{"compound": "MgSnTeO6", "space_group": "P312, No. 149", "method": "PBEsol+D3(BJ)+U", "m_e* [mₑ]": 0.31}
{"compound": "In4AlGaN6", "space_group": "Pm, No. 6", "system": "+2% [100] uniaxial strain", "method": "r2SCAN", "lowest zone-center optical phonon frequency (negative if imaginary) [cm^-1]": 77.76}
{"compound": "AgCuZn4", "space_group": "P4/mmm, No. 123", "method": "r2SCAN", "ΔE_f [eV per atom]": 0.1}
{"compound": "Li2CdI4", "space_group": "P-42m, No. 111", "system": "(001) biaxial strain, ε = +1.2%", "method": "PBEsol", "computed energy gap [eV]": 2.5}
{"compound": "Mo2Cr3Fe", "space_group": "R-3m, No. 166", "method": "PBEsol", "ΔE_f [eV per atom]": 0.0}
{"compound": "zinc-blende ZnS", "space_group": "F-43m, No. 216", "system": "(110) biaxial strain, ε = -0.8%", "method": "DD-RSH-CAM", "computed energy gap [eV]": 4.1, "experiment": "unstrained ZnS (zincblende, F-43m): band gap 3.8 eV (direct)"}
{"compound": "Cd2Hg4STe5", "space_group": "P3m1", "system": "+1% uniaxial strain along [1-100]", "method": "r2SCAN", "average volume per atom [Å³/atom]": 34}
{"compound": "W3RuN4", "space_group": "P3m1, No. 156", "method": "HSE06", "electronic density of states near the Fermi level (within about 0.2 eV) [states/eV per atom]": 0.485}
{"compound": "InGa6P5As2", "space_group": "R3m, No. 160", "system": "-2.25% [11-20] uniaxial strain", "method": "r2SCAN", "lowest zone-center optical phonon frequency (negative if imaginary) [cm^-1]": 35.45}
{"compound": "Sn2Bi2STe4", "space_group": "P-3m1, No. 164", "method": "r²SCAN-L", "m_e* [mₑ]": 0.14}
{"compound": "LaPdMgGa2", "space_group": "F222, No. 22", "method": "SevenNet-l3i5 (machine-learned potential)", "remark": "doubtful: the cell is unstable against strain in DFT", "incompressibility [GPa]": 72}
{"compound": "Ga2GeSe", "space_group": "I-42d, No. 122", "system": "at 4 GPa", "method": "HSE06", "remark": "without LO-TO splitting", "highest optical phonon frequency at Γ [cm^-1]": 316}
{"compound": "Pb2SnSSe2", "space_group": "Imm2, No. 44", "method": "WC", "computed energy gap [eV]": 0.0}
{"compound": "Ga2Al4P5As", "space_group": "P3m1, No. 156", "method": "r2SCAN", "remark": "without LO-TO splitting", "highest optical phonon frequency at Γ [cm^-1]": 477}
{"compound": "BaMgSe2", "space_group": "Cmcm, No. 63", "method": "HSE06", "computed smallest valence-to-conduction band gap at the same k-point [eV]": 3.078}
{"compound": "CV2", "space_group": "P-3m1, No. 164", "system": "+5.4% shear, axes [0001] and [1-100]", "method": "MACE-MPA-0 (machine-learned potential)", "strain-induced change in total energy [meV atom⁻¹]": 4.771, "shearing stress (τ) [GPa]": 2.308}